Rh5Pd3P4 [P-43m, #215]
functional: DFT-r2SCAN
magnetic moment: 0.00 μB/atom